Relaxed structures from a DFT study of these cases:
- an O vacancy with added 2 H near the interface of monoclinic HfO2(001) on amorphous SiO2
- an O vacancy near the interface of monoclinic HfO2(001) on amorphous SiO2

They can include metastable forms and reference structures, such as a clean host or a free molecule. Learned potentials proposed many of the starting structures, and made any amorphous part.

A periodic cell (H2Hf50O177Si39, charge +4), relaxed in r2SCAN:
268
Lattice="11.4649 0 0 0.1224 11.5557 0 0 0 26.6217" pbc="T T T"
O 0.526 4.113 0.028
O 10.471 1.874 0.066
O 2.892 8.678 0.091
O 7.935 8.88 0.098
O 3.435 11.348 0.112
O 1.211 6.763 0.229
O 6.08 4.196 0.282
O 2.762 2.324 0.498
O 0.592 9.336 0.502
O 7.442 0.302 0.571
O 9.642 5.323 0.554
Hf 5.681 11.423 0.577
O 5.504 7.039 0.712
Hf 3.59 6.814 0.858
Hf 9.991 9.054 0.93
Hf 0.758 2.277 1.177
Hf 7.704 4.56 1.185
Hf 9.11 0.837 1.341
Hf 4.666 3.222 1.337
Hf 2.389 10.126 1.544
Hf 0.123 5.621 1.55
Hf 6.808 8.07 1.653
O 1.171 0.347 1.774
O 8.262 2.749 1.78
O 3.577 4.969 1.762
O 5.8 9.792 1.884
O 10.63 7.405 2.01
O 5.435 1.507 2.362
O 10.107 10.748 2.385
O 0.888 3.816 2.525
O 7.727 6.224 2.455
O 3.263 8.384 2.598
O 10.786 1.801 2.713
O 8.596 8.724 2.716
O 6.265 4.095 2.804
O 1.599 6.307 2.892
O 3.791 10.994 2.855
O 8.097 0.602 3.234
O 3.491 2.897 3.202
O 10.298 5.162 3.232
O 1.208 9.769 3.284
O 5.847 7.632 3.476
Hf 0.191 0.045 3.606
Hf 7.109 2.34 3.603
Hf 2.598 4.671 3.668
Hf 9.486 7.012 3.661
Hf 4.804 9.396 3.747
Hf 3.942 1.119 3.993
Hf 8.652 10.367 4.036
Hf 10.832 3.404 4.1
Hf 6.288 5.75 4.126
Hf 1.751 7.977 4.12
O 1.903 0.854 4.412
O 8.82 3.07 4.501
O 4.292 5.435 4.523
O 6.63 10.087 4.465
O 11.205 7.6 4.593
O 5.835 1.375 5.036
O 10.513 10.591 5.039
O 1.262 3.695 5.097
O 8.188 5.97 5.115
O 3.629 8.308 5.231
O 11.107 1.518 5.32
O 6.56 3.864 5.372
O 8.923 8.428 5.385
O 4.361 10.767 5.442
O 2.04 6.139 5.476
O 3.555 2.157 5.875
O 8.251 11.415 5.872
O 10.459 4.439 5.953
O 5.933 6.722 6.038
O 1.345 9.023 5.964
Hf 1.555 1.814 6.233
Hf 6.282 11.069 6.24
Hf 8.46 4.091 6.283
Hf 10.833 8.665 6.316
Hf 3.91 6.438 6.365
Hf 9.885 0.462 6.64
Hf 5.273 2.854 6.647
Hf 7.714 7.361 6.717
Hf 0.723 5.125 6.762
Hf 3.065 9.717 6.779
O 2.098 11.497 7.031
O 8.93 2.27 7.147
O 6.776 9.22 7.117
O 4.395 4.673 7.221
O 11.253 6.92 7.294
O 10.815 10.336 7.641
O 6.138 1.153 7.67
O 1.603 3.438 7.723
O 8.531 5.701 7.775
O 0.041 1.357 7.92
O 3.978 7.981 7.947
O 6.988 3.665 7.972
O 2.356 5.985 8.112
O 9.271 8.228 8.099
O 4.762 10.559 8.122
O 8.691 0.06 8.488
O 4.183 2.557 8.453
O 11.051 4.755 8.628
O 1.934 9.363 8.574
O 6.552 7.002 8.69
Hf 7.87 1.873 8.83
Hf 5.734 8.825 8.775
Hf 1.012 11.196 8.828
Hf 3.288 4.331 8.98
Hf 10.125 6.526 9.063
Hf 4.58 0.804 9.204
Hf 0.112 2.96 9.323
Hf 9.352 9.889 9.322
Hf 7.019 5.165 9.366
Hf 2.306 7.611 9.481
O 2.64 0.396 9.579
O 9.588 2.446 9.835
O 7.332 9.479 9.889
O 5.103 4.804 10.006
O 0.454 7.12 9.974
O 11.199 10.184 10.17
O 1.971 3.304 10.317
O 6.36 0.579 10.366
O 0.404 1.058 10.516
O 7.243 3.144 10.508
O 8.771 5.353 10.464
O 2.959 5.783 10.715
O 9.654 7.804 10.849
O 4.938 8.87 10.886
O 4.256 1.838 10.979
O 8.953 11.003 11.136
O 11.177 3.897 11.239
H 5.512 8.187 11.292
O 2.156 8.713 11.269
Hf 2.264 1.31 11.434
Hf 9.165 3.547 11.558
Hf 7.118 10.467 11.633
O 6.554 6.374 11.668
Hf 6.088 2.091 11.826
Hf 11.523 8.121 11.84
Hf 10.77 11.521 11.806
Hf 4.726 5.607 11.871
Hf 1.476 4.571 12.071
O 3.189 11.231 12.086
Hf 8.448 6.84 12.414
Hf 3.532 9.454 12.542
O 5.032 3.748 12.681
O 1.442 6.714 12.678
O 7.906 8.894 12.717
O 11.038 9.799 12.687
O 9.656 1.62 12.807
O 2.49 2.83 12.849
O 7.22 0.615 12.935
O 0.808 0.534 13.03
O 7.609 3.017 13.02
O 4.023 7.414 13.031
O 5.506 10.442 13.028
O 9.295 4.934 13.063
O 10.506 6.99 13.284
O 3.196 5.142 13.413
O 4.723 1.466 13.563
Si 3.909 2.975 13.64
H 8.133 9.093 13.648
Si 8.271 1.68 13.68
O 0.375 4.595 13.673
Si 2.712 6.659 13.688
Si 10.542 5.467 14.012
O 1.77 9.653 14.109
Si 5.234 11.532 14.232
O 8.073 6.856 14.377
Si 0.924 11.179 14.357
O 4.001 10.755 14.933
O 10.908 10.946 14.983
O 2.366 7.283 15.131
O 3.774 3.236 15.172
O 8.21 1.633 15.289
O 6.133 0.219 15.42
O 9.004 9.064 15.389
O 1.678 0.315 15.527
Si 1.667 8.687 15.524
O 10.35 5.27 15.589
Si 8.274 7.614 15.785
O 0.103 8.577 15.808
Si 10.392 9.713 15.935
Si 3.013 11.043 16.222
Si 6.901 1.364 16.286
O 6.019 2.724 16.409
O 6.823 7.857 16.396
Si 4.6 3.525 16.536
O 4.731 5.127 16.639
O 2.464 9.558 16.626
O 9.144 6.943 16.981
Si 10.304 5.815 17.129
O 3.571 0.341 17.374
O 10.259 10.227 17.424
O 0.251 6.496 17.526
O 4.616 7.667 17.601
O 7.197 0.751 17.735
O 3.613 2.974 17.665
Si 6.114 8.294 17.778
O 6.315 9.888 17.833
Si 4.266 6.097 17.878
O 2.699 5.933 18.137
O 10.025 4.689 18.276
Si 3.151 1.599 18.362
O 1.568 1.521 18.609
Si 7.058 11.016 18.736
Si 1.274 6.309 18.779
Si 10.113 10.503 19.019
O 5.149 5.57 19.119
O 6.716 7.67 19.151
O 8.518 10.596 19.305
O 10.786 0.298 19.367
O 1.402 7.669 19.614
O 4.021 1.526 19.684
Si 10.767 4.322 19.718
O 0.704 5.134 19.722
Si 0.444 1.379 19.788
O 10.811 9.3 19.84
O 11.107 2.765 19.895
O 6.021 11.256 19.94
Si 6.234 6.378 20.006
O 7.498 5.448 20.325
O 1.868 10.074 20.448
Si 0.778 8.864 20.48
Si 4.875 0.664 20.738
O 9.872 4.755 20.993
O 1.238 0.951 21.153
O 5.479 6.762 21.395
O 5.872 1.652 21.518
Si 8.391 4.959 21.584
Si 2.234 11.188 21.587
O 3.846 11.462 21.62
O 5.242 4.148 21.931
O 0.551 8.449 22.035
O 7.769 3.549 22.147
Si 6.266 2.961 22.351
Si 5.048 5.658 22.497
O 8.346 6.123 22.741
O 3.553 5.8 23.036
O 1.706 10.587 23.02
Si 0.741 9.308 23.391
O 5.996 5.803 23.807
O 6.048 2.475 23.894
Si 7.391 6.556 23.993
O 10.774 9.786 23.955
O 7.137 8.13 24.248
O 10.133 0.701 24.291
O 1.682 4.756 24.336
O 11.257 2.996 24.381
Si 3.214 5.188 24.498
O 8.275 10.414 24.471
O 3.513 1.417 24.574
O 1.336 8.386 24.588
O 10.666 5.502 24.753
Si 9.806 10.77 24.765
Si 4.783 2.435 24.866
O 4.093 3.884 24.921
Si 0.318 4.381 25.03
Si 11.083 1.625 25.164
Si 7.279 9.399 25.248
O 8.097 5.999 25.367
O 3.48 6.244 25.647
O 1.107 1.084 25.683
O 5.936 10.181 25.676
Si 9.657 6.212 25.781
Si 2.742 1.105 25.963
O 10.123 7.721 26.017
Si 1.391 8.24 26.182
O 5.19 1.842 26.352
O 9.964 10.795 26.398

A periodic cell (H2Hf50O177Si39, charge +4), relaxed in r2SCAN:
268
Lattice="11.4649 0 0 0.1224 11.5557 0 0 0 26.6217" pbc="T T T"
O 0.517 4.113 0.022
O 10.464 1.875 0.062
O 2.886 8.677 0.09
O 7.926 8.883 0.096
O 3.427 11.35 0.104
O 1.201 6.762 0.221
O 6.076 4.194 0.281
O 2.757 2.322 0.497
O 9.632 5.324 0.545
O 0.586 9.335 0.5
O 7.436 0.3 0.58
Hf 5.672 11.426 0.579
O 5.494 7.031 0.72
Hf 3.579 6.811 0.855
Hf 9.984 9.053 0.925
Hf 0.752 2.276 1.171
Hf 7.7 4.557 1.182
Hf 9.107 0.835 1.341
Hf 4.66 3.221 1.336
Hf 0.112 5.618 1.54
Hf 2.384 10.128 1.536
Hf 6.803 8.067 1.648
O 1.161 0.346 1.768
O 8.257 2.748 1.781
O 3.565 4.962 1.752
O 5.791 9.786 1.878
O 10.619 7.402 2.002
O 5.431 1.506 2.365
O 10.102 10.746 2.385
O 0.879 3.815 2.518
O 7.721 6.221 2.453
O 3.258 8.382 2.591
O 10.779 1.799 2.71
O 8.59 8.724 2.711
O 6.261 4.094 2.803
O 3.787 10.995 2.843
O 1.593 6.306 2.872
O 8.098 0.603 3.241
O 3.486 2.896 3.202
O 10.287 5.157 3.224
O 1.203 9.768 3.278
O 5.851 7.633 3.483
Hf 0.184 0.042 3.602
Hf 7.104 2.338 3.603
Hf 2.583 4.666 3.655
Hf 9.473 7.006 3.651
Hf 4.797 9.392 3.738
Hf 3.936 1.116 3.99
Hf 8.647 10.364 4.035
Hf 10.818 3.4 4.097
Hf 6.286 5.745 4.124
Hf 1.741 7.971 4.103
O 1.897 0.853 4.402
O 8.809 3.068 4.504
O 4.285 5.436 4.501
O 6.625 10.091 4.457
O 11.192 7.594 4.582
O 5.835 1.367 5.04
O 10.509 10.584 5.042
O 1.251 3.685 5.09
O 8.18 5.968 5.115
O 3.615 8.299 5.215
O 11.099 1.51 5.318
O 6.552 3.86 5.374
O 2.024 6.124 5.449
O 8.907 8.423 5.376
O 4.352 10.76 5.427
O 3.555 2.141 5.875
O 10.446 4.433 5.95
O 1.329 9.014 5.948
O 8.251 11.397 5.887
O 5.924 6.706 6.055
Hf 1.551 1.814 6.226
Hf 6.275 11.069 6.229
Hf 8.446 4.09 6.292
Hf 3.892 6.409 6.335
Hf 10.818 8.651 6.303
Hf 9.889 0.457 6.644
Hf 5.275 2.841 6.655
Hf 7.706 7.364 6.715
Hf 3.036 9.716 6.746
Hf 0.714 5.111 6.754
O 2.089 11.49 7.01
O 8.933 2.262 7.146
O 6.731 9.207 7.109
O 4.368 4.647 7.189
O 11.25 6.908 7.277
O 10.841 10.328 7.645
O 6.148 1.135 7.681
O 1.599 3.423 7.714
O 8.512 5.713 7.769
O 0.043 1.346 7.923
O 3.963 7.954 7.912
O 6.993 3.66 7.982
O 2.349 5.974 8.085
O 9.281 8.242 8.071
O 4.735 10.561 8.105
O 8.711 0.046 8.51
O 4.192 2.543 8.455
O 11.059 4.742 8.617
O 1.956 9.354 8.562
Hf 5.621 8.801 8.713
Hf 7.883 1.868 8.833
O 6.566 7.027 8.757
Hf 1.049 11.201 8.828
Hf 3.27 4.311 8.963
Hf 10.111 6.506 9.047
Hf 4.598 0.794 9.215
Hf 0.103 2.948 9.333
Hf 9.476 9.893 9.305
Hf 7.019 5.161 9.416
Hf 2.276 7.579 9.475
O 2.651 0.413 9.565
O 9.591 2.428 9.844
O 7.395 9.388 9.831
O 5.072 4.786 9.959
O 0.441 7.094 9.968
H 7.63 8.53 10.237
O 11.274 10.177 10.182
O 1.971 3.288 10.315
O 6.356 0.494 10.39
O 8.839 5.309 10.409
O 0.409 1.049 10.525
O 7.23 3.109 10.51
O 2.941 5.771 10.691
O 9.64 7.849 10.78
O 4.975 8.93 10.85
O 4.269 1.829 10.979
O 11.182 3.879 11.247
O 8.986 10.91 11.158
H 5.601 8.352 11.337
O 2.171 8.685 11.252
Hf 2.269 1.316 11.434
Hf 9.16 3.56 11.569
O 6.633 6.092 11.601
Hf 6.097 2.044 11.84
Hf 4.737 5.566 11.838
Hf 11.516 8.103 11.827
Hf 7.133 10.442 11.757
Hf 10.785 11.51 11.835
O 3.185 11.214 12.042
Hf 1.474 4.566 12.079
O 7.488 8.642 12.338
Hf 8.392 6.895 12.474
Hf 3.534 9.451 12.526
O 5.036 3.72 12.668
O 1.449 6.719 12.689
O 11.068 9.774 12.689
O 9.672 1.594 12.825
O 2.495 2.828 12.854
O 0.838 0.54 13.037
O 7.254 0.575 12.981
O 7.602 2.974 13.02
O 4.059 7.393 12.963
O 9.284 4.863 13.112
O 5.473 10.46 13.076
O 10.477 6.948 13.216
O 3.211 5.137 13.402
O 4.717 1.459 13.574
Si 3.916 2.974 13.646
Si 8.294 1.666 13.705
O 0.383 4.597 13.68
Si 2.748 6.664 13.662
Si 10.528 5.446 14.01
O 1.82 9.69 14.112
Si 5.225 11.543 14.285
O 8.103 6.898 14.41
Si 0.968 11.209 14.379
O 4.014 10.778 15.013
O 10.948 10.958 14.977
O 2.44 7.323 15.1
O 3.793 3.246 15.177
O 8.235 1.654 15.314
O 6.143 0.263 15.446
Si 1.704 8.703 15.514
O 9.04 9.116 15.475
O 1.7 0.349 15.559
O 10.374 5.308 15.596
Si 8.291 7.685 15.808
O 0.136 8.576 15.768
Si 10.445 9.732 15.953
Si 6.92 1.4 16.307
Si 3.013 11.062 16.281
O 6.043 2.764 16.422
O 6.828 7.901 16.405
Si 4.614 3.548 16.543
O 4.73 5.152 16.635
O 2.451 9.572 16.652
O 9.133 6.959 17
Si 10.305 5.847 17.138
O 3.561 0.345 17.446
O 10.402 10.271 17.443
O 0.246 6.54 17.542
O 4.617 7.695 17.601
O 3.634 2.988 17.673
O 7.208 0.788 17.757
Si 6.113 8.327 17.784
O 6.307 9.922 17.848
Si 4.265 6.125 17.872
O 2.697 5.96 18.125
O 10.042 4.711 18.281
Si 3.167 1.631 18.403
O 1.585 1.574 18.657
Si 7.078 11.04 18.741
Si 1.281 6.344 18.782
Si 10.156 10.534 19.026
O 5.145 5.594 19.115
O 6.708 7.7 19.16
O 8.551 10.603 19.261
O 10.8 0.336 19.417
O 1.43 7.703 19.616
O 4.055 1.567 19.714
Si 10.778 4.358 19.729
O 0.714 5.174 19.734
Si 0.458 1.418 19.831
O 11.121 2.804 19.936
O 10.83 9.33 19.865
Si 6.229 6.401 20.006
O 6.058 11.281 19.962
O 7.491 5.469 20.326
Si 0.802 8.892 20.488
O 1.886 10.107 20.462
Si 4.904 0.683 20.757
O 9.874 4.799 20.996
O 1.259 0.982 21.191
O 5.47 6.774 21.397
O 5.902 1.658 21.549
Si 8.392 4.989 21.583
Si 2.254 11.213 21.608
O 3.869 11.48 21.633
O 5.246 4.154 21.931
O 0.578 8.464 22.039
O 7.779 3.579 22.159
Si 6.28 2.981 22.365
Si 5.042 5.663 22.492
O 8.338 6.154 22.74
O 3.547 5.797 23.031
O 1.724 10.602 23.037
Si 0.755 9.322 23.395
O 5.987 5.81 23.806
O 6.058 2.505 23.912
Si 7.378 6.569 23.991
O 10.784 9.796 23.956
O 7.116 8.14 24.25
O 10.125 0.706 24.289
O 1.675 4.76 24.334
O 11.247 3 24.375
Si 3.207 5.192 24.495
O 8.276 10.413 24.468
O 3.516 1.425 24.571
O 1.338 8.39 24.588
O 10.657 5.505 24.747
Si 9.806 10.772 24.762
Si 4.784 2.446 24.869
O 4.083 3.889 24.931
Si 0.31 4.385 25.023
Si 11.077 1.63 25.158
Si 7.272 9.408 25.246
O 8.085 6.009 25.364
O 3.473 6.253 25.641
O 1.103 1.092 25.677
O 5.932 10.194 25.674
Si 9.646 6.215 25.773
Si 2.739 1.109 25.956
O 10.114 7.724 26.011
Si 1.386 8.24 26.179
O 5.185 1.844 26.355
O 9.959 10.797 26.397

A periodic cell (H2Hf50O177Si39, charge +4), relaxed in r2SCAN:
268
Lattice="11.4649 0 0 0.1224 11.5557 0 0 0 26.6217" pbc="T T T"
O 0.517 4.113 0.012
O 10.476 1.87 0.054
O 2.89 8.682 0.056
O 7.936 8.891 0.086
O 3.44 11.355 0.096
O 1.21 6.762 0.21
O 6.091 4.201 0.278
O 2.766 2.327 0.489
O 9.631 5.327 0.526
O 0.593 9.335 0.481
O 7.446 0.307 0.571
Hf 5.683 11.433 0.585
O 5.5 7.044 0.697
Hf 3.586 6.817 0.834
Hf 9.994 9.055 0.916
Hf 0.764 2.274 1.161
Hf 7.717 4.551 1.181
Hf 9.117 0.834 1.336
Hf 4.675 3.226 1.335
Hf 0.117 5.619 1.526
Hf 2.394 10.125 1.514
Hf 6.814 8.065 1.634
O 3.574 4.964 1.733
O 1.173 0.345 1.758
O 8.273 2.744 1.783
O 5.815 9.791 1.875
O 10.631 7.403 1.995
O 5.446 1.503 2.37
O 7.729 6.219 2.44
O 10.111 10.744 2.378
O 0.888 3.815 2.506
O 3.264 8.383 2.553
O 10.794 1.795 2.707
O 8.599 8.721 2.707
O 6.272 4.085 2.797
O 3.798 10.992 2.833
O 1.598 6.302 2.863
O 8.104 0.598 3.235
O 3.493 2.889 3.191
O 10.289 5.151 3.203
O 1.207 9.764 3.253
O 5.857 7.63 3.462
Hf 0.197 0.039 3.592
Hf 7.115 2.334 3.608
Hf 2.592 4.662 3.639
Hf 9.486 7.006 3.646
Hf 4.811 9.391 3.725
Hf 3.954 1.111 3.986
Hf 8.652 10.362 4.033
Hf 10.835 3.402 4.086
Hf 6.3 5.746 4.107
Hf 1.748 7.973 4.078
O 1.912 0.836 4.402
O 8.829 3.058 4.505
O 4.296 5.434 4.467
O 6.635 10.083 4.468
O 11.202 7.585 4.582
O 10.518 10.588 5.034
O 5.85 1.364 5.053
O 1.267 3.679 5.076
O 8.192 5.97 5.099
O 3.607 8.303 5.157
O 11.117 1.511 5.322
O 6.567 3.857 5.365
O 2.034 6.122 5.448
O 8.923 8.428 5.376
O 4.369 10.758 5.424
O 3.569 2.139 5.862
O 10.467 4.458 5.921
O 1.332 9.036 5.923
O 8.26 11.411 5.881
O 5.935 6.699 6.026
Hf 1.572 1.809 6.22
Hf 8.465 4.109 6.271
Hf 3.907 6.394 6.303
Hf 10.831 8.649 6.3
Hf 6.29 11.046 6.256
Hf 9.901 0.454 6.635
Hf 5.288 2.83 6.652
Hf 0.729 5.106 6.748
Hf 7.706 7.375 6.715
Hf 3.045 9.713 6.712
O 2.117 11.502 7.033
O 6.738 9.2 7.116
O 8.99 2.293 7.162
O 4.362 4.631 7.164
O 11.288 6.917 7.289
O 10.836 10.331 7.638
O 6.176 1.132 7.728
O 1.616 3.419 7.696
O 8.539 5.714 7.751
O 3.944 7.971 7.769
O 0.055 1.33 7.944
O 7.011 3.667 7.959
O 2.386 5.981 8.128
O 9.295 8.236 8.077
O 4.762 10.566 8.109
O 4.202 2.533 8.442
O 8.67 0.041 8.49
O 11.06 4.715 8.582
O 1.961 9.345 8.554
O 6.591 7.024 8.697
Hf 5.557 8.749 8.724
Hf 7.924 1.901 8.814
Hf 1.082 11.209 8.846
Hf 3.286 4.289 8.968
Hf 10.169 6.501 9.05
Hf 4.621 0.789 9.246
Hf 0.118 2.932 9.326
Hf 9.465 9.9 9.278
Hf 7.062 5.17 9.372
Hf 2.379 7.613 9.472
O 2.691 0.388 9.618
O 9.62 2.366 9.888
O 5.084 4.896 9.918
O 7.28 9.38 9.924
O 0.486 7.021 10.02
O 11.246 10.234 10.153
O 1.945 3.308 10.289
H 7.518 8.509 10.293
O 8.858 5.284 10.372
O 4.362 8.457 10.446
O 7.221 3.072 10.509
O 6.208 0.395 10.591
O 0.507 1.065 10.579
O 2.925 5.739 10.77
O 9.623 7.855 10.771
O 4.252 1.978 10.945
O 9.032 10.983 11.094
O 11.135 3.94 11.194
O 1.896 8.781 11.239
Hf 2.391 1.281 11.522
Hf 9.103 3.542 11.552
O 6.689 6.143 11.556
Hf 10.716 0 11.846
Hf 4.789 5.713 11.754
Hf 11.448 8.105 11.832
Hf 7.299 10.502 11.81
Hf 1.368 4.638 11.948
Hf 5.996 2.029 11.978
O 3.446 11.162 12.019
Hf 3.532 9.273 12.104
Hf 8.401 6.912 12.499
O 7.591 8.707 12.475
O 4.989 3.871 12.67
O 1.455 6.757 12.728
O 10.998 9.796 12.667
O 9.719 1.64 12.849
O 2.456 2.982 12.809
O 7.584 2.945 13.041
O 4.01 7.437 13.047
O 0.949 0.489 13.053
O 7.385 0.509 13.072
O 9.272 4.848 13.1
O 10.46 6.936 13.241
O 5.604 10.168 13.368
O 4.869 1.22 13.467
O 0.392 4.615 13.647
O 3.203 5.2 13.615
Si 8.343 1.677 13.746
Si 3.684 3.613 13.658
Si 2.69 6.741 13.757
H 6 9.415 13.848
Si 10.518 5.417 14.007
O 1.79 9.702 14.201
O 8.079 6.861 14.431
Si 1.005 11.203 14.434
Si 5.241 11.515 14.421
O 10.945 10.991 14.967
O 3.914 3.099 15.11
O 2.38 7.338 15.205
O 4.041 10.82 15.193
O 8.282 1.696 15.358
O 9.04 9.111 15.432
O 6.229 0.224 15.521
O 1.682 0.361 15.647
O 10.361 5.275 15.594
Si 1.673 8.75 15.59
Si 8.304 7.686 15.803
O 0.105 8.621 15.863
Si 10.413 9.779 15.951
Si 6.979 1.4 16.353
O 6.836 7.951 16.377
Si 2.986 11.077 16.397
O 6.077 2.748 16.484
Si 4.635 3.501 16.523
O 4.683 5.117 16.562
O 2.421 9.586 16.753
O 9.14 6.957 16.993
Si 10.305 5.833 17.131
O 10.272 10.352 17.424
O 0.259 6.507 17.522
O 3.508 0.327 17.6
O 3.609 2.969 17.622
O 4.634 7.669 17.56
O 7.266 0.791 17.806
Si 4.272 6.098 17.823
Si 6.118 8.329 17.774
O 6.312 9.921 17.878
O 2.712 5.947 18.125
O 10.031 4.712 18.287
Si 3.142 1.676 18.463
O 1.559 1.662 18.712
Si 1.288 6.329 18.77
Si 7.073 11.047 18.775
O 5.186 5.545 19.032
Si 10.122 10.555 19.029
O 6.716 7.67 19.13
O 8.526 10.6 19.344
O 10.784 0.347 19.419
O 1.424 7.694 19.599
Si 10.768 4.369 19.738
O 0.722 5.154 19.719
O 4.046 1.685 19.771
O 10.836 9.33 19.803
Si 0.421 1.439 19.862
O 6.004 11.321 19.944
O 11.062 2.811 19.984
Si 6.228 6.364 19.963
O 7.489 5.446 20.314
O 1.876 10.112 20.448
Si 0.794 8.893 20.458
Si 4.883 0.73 20.769
O 9.883 4.85 21.002
O 1.219 0.977 21.213
O 5.433 6.741 21.332
O 5.918 1.649 21.584
Si 8.395 5.005 21.582
Si 2.234 11.213 21.603
O 3.842 11.508 21.618
O 5.258 4.142 21.929
O 0.553 8.469 22.009
O 7.798 3.591 22.168
Si 6.302 2.985 22.379
Si 5.035 5.658 22.465
O 8.329 6.185 22.718
O 3.541 5.782 23.008
O 1.719 10.585 23.03
Si 0.741 9.31 23.375
O 5.98 5.842 23.773
O 6.086 2.525 23.931
O 10.773 9.787 23.941
Si 7.373 6.594 23.974
O 7.112 8.162 24.24
O 10.141 0.703 24.278
O 1.68 4.755 24.328
O 11.248 3.001 24.366
Si 3.211 5.192 24.482
O 8.276 10.431 24.463
O 3.538 1.432 24.566
O 1.324 8.371 24.565
O 10.66 5.507 24.733
Si 9.81 10.774 24.753
Si 4.801 2.457 24.874
O 4.094 3.898 24.926
Si 0.311 4.385 25.013
Si 11.088 1.629 25.149
Si 7.274 9.424 25.242
O 8.087 6.023 25.338
O 3.477 6.265 25.617
O 1.117 1.097 25.664
O 5.935 10.205 25.675
Si 9.646 6.22 25.755
Si 2.753 1.115 25.947
O 10.121 7.724 26.002
Si 1.389 8.237 26.157
O 5.196 1.853 26.361
O 9.968 10.797 26.387
